1. amorphous HfO2 with 6.7 × 10¹⁴ F atoms/cm², reaction F* + Hf(MeCp)2Me(OMe) → Me* + Hf(MeCp)2F(OMe) (Hf(MeCp)2Me(OMe) = methoxo(methyl)bis(methylcyclopentadienyl)hafnium), 1.19 nm² cell: optB88-vdW//r2SCAN+rVV10 (remark: not checked against measurements; one patch of a glass that a learned potential made; the slab has a lower form) reaction energy to the adsorbed products, relative to the separated reactants -1.31 eV, overall reaction energy, separated reactants to separated products 0.13 eV, reaction energy for desorption of the gaseous product 1.44 eV